Calculated properties

Within r2SCAN-D4//ωB97X-D3(BJ), gaseous Mo(C4H6)⁻ (sextet, anion of: (butadiene)molybdenum) (remark: the doublet is spin-contaminated, so the true gap may differ much; a ground state's spin is unsure) is found to have a doublet–sextet electronic energy gap, E(doublet) − E(sextet) of 0.20 eV. Within B2GP-PLYP-D3(BJ)//ωB97X-D3(BJ), gaseous CoCl2(NH2)⁺ (sextet, cation of: amidodichlorocobalt) (remark: the doublet is spin-contaminated, so the true gap may differ much) is found to have a doublet–sextet electronic energy gap, E(doublet) − E(sextet) of 0.46 eV.